Q: What does r²SCAN give for a Ga atom (bonded to 4 O; 3.32 Å from the defect) at an O vacancy (charge 0; the missing O was bonded to 1 In and 2 Zn; nearest metals In at 2.0 Å, Zn at 2.2 Å, Zn at 2.6 Å, Ga at 3.1 Å and Ga at 3.3 Å) in amorphous InGaZnO₄ with a low mass density of 4.75 g cm⁻³ (remark: not checked against measurements; a learned potential made the glass; includes a lasting rearrangement of the glass; with the core hole its sign may differ)?
A: The initial-state contribution to the Ga 1s binding energy shift from the average over Ga atoms in the defect-free film is -0.33 eV and the initial-state contribution to the Ga 1s binding energy shift, referenced to the same atom with no defect present is -0.10 eV.